First-principles data

At the B2GP-PLYP-D3(BJ)//ωB97X-D3(BJ) level, the gas-phase electron-impact dissociative ionization e + Pt(CO)2(PH3) → Pt(CO)2⁺ + PH3 + 2e (remark: not checked against measurements) shows an E_th (thermochemical, 0 K) of 10.16 eV.

According to ωB97M-V//ωB97X-D3(BJ), the gas-phase dissociative ionization e⁻ + Ti(NCO)(OMe)3 → Ti(OMe)3⁺ + NCO + 2 e⁻ (remark: not checked against measurements) has an E_th (thermochemical, 0 K) of 10.98 eV.

At the ωB97M-V//ωB97X-D3(BJ) level, the gas-phase dissociative ionization e⁻ + RuCp(SiH3)(CO) → Ru(SiH3)(CO)⁺ (rearranged) + Cp + 2 e⁻ (remark: not checked against measurements) shows an E_th (thermochemical, 0 K) of 11.33 eV.

At the r2SCAN-D4//ωB97X-D3(BJ) level, the gas-phase dissociative ionization e⁻ + SnMe3Br → SnMe2Br + CH3⁺ + 2 e⁻ (remark: not checked against measurements) shows an E_th (thermochemical, 0 K) of 12.77 eV.